DFT results

Formula & Functional & Remark & E_ads (vs. isolated atom, negative = bound) [eV] \\
\hline
single Ir atom adsorbed on the Pt(111) surface at a biaxial tensile strain of 3% & PBEsol & the same calculation in r2SCAN+rVV10 missed its lab check on metal adatoms; functionals disagree on its spin & -6.310 \\